Simulation summary

DFT (LDA) predicts that a substitutional tin impurity at the aluminum site in Al2Cu (P-3m1) (1 in every 18 substituted) has a density of states within about 0.4 eV of the Fermi level of 0.264 states/eV per atom.
DFT-PBEsol predicts that a neutral vacant lanthanum site in LaAl2Ge2 (P-3m1) (45-atom simulation cell, -1.5% equibiaxial strain parallel to (0001)) has a density of states within about 0.4 eV of the Fermi level of 0.318 states/eV per atom.
DFT-PBE gives SrAl4 (I4/mmm) a density of states within about 0.4 eV of the Fermi level of 0.285 states/eV per atom.
r²SCAN+rVV10 gives TiMo3S8 (P-6m2) a density of states within about 0.4 eV of the Fermi level of 0.138 states/eV per atom.
DFT-PBEsol predicts that In substituting for Pd (9-fold site) in IrPd2NiGe2 (P4/nmm) (25% In) has a density of states within about 0.4 eV of the Fermi level of 0.350 states/eV per atom.
DFT-r2SCAN gives Sr3CuFe2O6 (P4/mmm) a density of states within about 0.4 eV of the Fermi level of 0.232 states/eV per atom, a spin polarisation near the Fermi level of -41.88 % and a largest spin moment on one atom of 2.979 μB.
DFT (LDA) gives LiPd2Sb (Fm-3m) a density of states within about 0.4 eV of the Fermi level of 0.436 states/eV per atom.
DFT-r2SCAN gives a neutral germanium antisite on the silicon site (site 2 of 3) in Si3C2Ge (P21) (24 atoms/cell) a density of states within about 0.4 eV of the Fermi level of 0.102 states/eV per atom.
DFT-r2SCAN gives Mo substituting for Cr in NbCrN (P4/nmm) (1 in 8) a density of states within about 0.4 eV of the Fermi level of 0.354 states/eV per atom.
DFT-PBE predicts that Zn substituting for Mg (next to 3 Ge and 9 Mg) in Mg5Ge (R32) (1 in 20) (remark: doubtful) has a density of states within about 0.4 eV of the Fermi level of 0.450 states/eV per atom.
RPBE gives a substitutional tungsten impurity at the tantalum site in TaNbRu2 (P4/mmm) (1 in every 8 substituted) a density of states within about 0.4 eV of the Fermi level of 0.864 states/eV per atom.
DFT-PBEsol predicts that a substitutional gallium impurity at the silicon site in α-WSi2 (5.56% Ga substitution) (remark: doubtful) has a density of states within about 0.4 eV of the Fermi level of 0.169 states/eV per atom.